r2SCAN ΔSCF on r2SCAN+rVV10 geometries predicts that a surface Hf atom (bonded to 6 O, and to F of the adsorbate; 1.9 Å below the adsorbate-free surface's top heavy atom) beside intact adsorbed hexafluoroacetylacetone (enol) on hydroxylated monoclinic HfO2(-111) surface (2.3 terminal OH/nm², 2.3 bridging OH/nm²) (θ = 0.76 nm⁻²) (remark: its lab check passed, but had no case like this; at best metastable, as a reacted form is lower; a bond of the surface opens; less sure for a transition metal in a compound) has a ΔBE(Hf 4f7/2) vs. the substrate peak of 0.22 eV, a Hf 4f7/2 initial-state shift vs. the substrate line of 0.15 eV and a final-state term of ΔEB(Hf 4f7/2) relative to the substrate peak of 0.07 eV.
r2SCAN ΔSCF on r2SCAN+rVV10 geometries gives a Hf atom (bonded to 4 Cl, and to F of the surface) of intact adsorbed HfCl4 on F-covered α-cristobalite SiO2(101) (F coverage = 4.9 nm⁻²) (θ = 0.61 nm⁻²) (remark: not checked against measurements; less sure for a transition metal in a compound) a Hf 4f7/2 core-level shift with respect to Hf bound to 4 Cl atoms in gaseous HfCl4 of -0.59 eV, an initial-state component of the Hf 4f7/2 binding energy shift with respect to Hf coordinated by 4 Cl atoms in gaseous HfCl4 of -0.01 eV and a screening contribution to the Hf 4f7/2 binding energy shift with respect to Hf bound to 4 Cl atoms in gaseous HfCl4 of -0.58 eV.